First-principles data

Al (Fm-3m), solute element Cu at the (111)-oriented free surface, substitutional Cu in the Al edge row of a close-packed step (type B, triangular microfacet), Cu–Cu spacing 8.5 Å along the step, unreconstructed vicinal (332) with 13.1 Å terraces by DFT-PBEsol (remark: converged only to about 0.04 eV) => work function change relative to the clean surface 0.02 eV
Rh (Fm-3m), solute element In at the (111)-oriented free surface, substitutional In in the topmost Rh layer midway between close-packed steps (type B, triangular microfacet), In–In spacing 8.0 Å in the step direction, unreconstructed vicinal (332) with 12.3 Å terraces by DFT-PBEsol (remark: converged only to about 0.04 eV) => work function change relative to the clean surface -0.01 eV